First-principles data

When Sc replacing C (ScC) in 3C-silicon carbide (No. 216) (+3 charge state, Sc relaxes to an interstitial-like position next to the vacated site, phonon scattering by free carriers not included) is calculated with PBEsol (partly with r2SCAN force constants) + T-matrix and Boltzmann transport (remark: the same calculation in r2SCAN missed its lab check on dopants that give free carriers; the defect's scattering is probably a little low; rough, as it's largely extrapolated to long waves; from a small supercell, whose images affect the defect strongly), the lattice thermal conductivity at 300 K (1e21 defects/cm³) is 47.5 W/(m K).

When Zn replacing Be (ZnBe) in wurtzite beryllia (No. 186) (charge state -2, free-carrier scattering neglected, defect concentration 1 × 10²⁰ cm⁻³, directionally averaged) is calculated with PBEsol (partly with r2SCAN force constants) + T-matrix and Boltzmann transport (remark: the same calculation in r2SCAN missed its lab check on dopants that give free carriers; the defect's scattering is probably a little low), the lattice thermal conductivity at 300 K (with only the defect's force-constant change) is 126 W/(m K).

We ran PBEsol (partly with r2SCAN force constants) + T-matrix and Boltzmann transport on Ge replacing Mg (GeMg) in magnesia (MgO) (defect charge +2, carrier-phonon scattering not included) (remark: the same calculation in r2SCAN missed its lab check on dopants that give free carriers; the defect's scattering is probably a little low) and found that its lattice thermal conductivity at 300 K (1e17 defects/cm³) is 54.2 W/(m K), its lattice thermal conductivity at 300 K (1e18 defects/cm³) is 54.0 W/(m K), its lattice thermal conductivity at 300 K (1e19 defects/cm³) is 52.4 W/(m K), its lattice thermal conductivity at 300 K (1e20 defects/cm³) is 42.1 W/(m K) and its lattice thermal conductivity at 300 K (1e21 defects/cm³) is 21.5 W/(m K).

When vanadium replacing Al in aluminum nitride (AlN) (neutral charge state, spin moment 2 μ$_{B}$, defect density 1×10²⁰ cm⁻³) is calculated with PBEsol (partly with r2SCAN force constants) + T-matrix and Boltzmann transport (remark: the same calculation in r2SCAN missed its lab check; leaves out scattering by the defect's spin or reorientation), the lattice thermal conductivity at 300 K (perpendicular to c) is 173 W/(m K) and the lattice thermal conductivity at 300 K (along c) is 162 W/(m K).